Simulation summary

Calculations on triclinic Al₂Ga₂CuLi₃Ge₈N₁₆ [P1] with DFT (r2SCAN) yield a density of 5.15 g/cm³, an energy above competing phases of 13 meV/atom and a cohesive energy of 4.59 eV/atom.
Calculations on hexagonal Zr₂CO [P6₃mc] with DFT (r2SCAN) yield a density of 6.91 g/cm³, an energy above competing phases of 29 meV/atom, a cohesive energy of 7.43 eV/atom and a states at Fermi level of 0.02 per eV per atom.
With DFT (r2SCAN), we obtain for tetragonal Al₃Rh₄Mo₂₃ [P4/nmm] a density of 9.84 g/cm³, an energy above competing phases of 49 meV/atom, a cohesive energy of 5.60 eV/atom and a states at Fermi level of 0.58 per eV per atom.
With r2SCAN+U, we obtain for CsCoGeO4 [Pna21] a density of 4.33 g/cm³ and an energy above competing phases of 46 meV/atom.
With DFT (r2SCAN), we obtain for tetragonal NbHfC₂ [P4/mmm] a density of 10.38 g/cm³, an energy above competing phases of 16 meV/atom, a cohesive energy of 7.87 eV/atom and a states at Fermi level of 0.29 per eV per atom.
With DFT (r2SCAN), we obtain for monoclinic Cs₂BeAlTiO₈As [Pc] a density of 3.91 g/cm³, an energy above competing phases of 24 meV/atom and a cohesive energy of 5.35 eV/atom.
Calculations on CoSn2 [I4/mcm] with DFT (r2SCAN) yield a density of 9.03 g/cm³, an energy above competing phases of 116 meV/atom, a cohesive energy of 3.60 eV/atom and a states at Fermi level of 0.29 per eV per atom.
Calculations on Mn3Al [Fm-3m] with DFT (r2SCAN) yield a density of 5.42 g/cm³, an energy above competing phases of 26 meV/atom, a cohesive energy of 3.48 eV/atom and a states at Fermi level of 0.70 per eV per atom.